Within HSE06@PBE, MgCdZnO3 (No. 156) (ε_[0001] = +4.5%, uniaxial) is found to have a calculated bandgap of 1.79 eV.